Computed values

N on O's site near the interface of SiO2 on Si3N4, 5.2 Å into the amorphous SiO2 from interface 2, at a site bonded to 2 Si by HSE06 (remark: one site in one model; shallow levels aren't counted) -> stable charge with the Fermi level at the VBM of amorphous Si3N4 0.00 e, stable charge with the Fermi level at the CBM of amorphous Si3N4 -1 e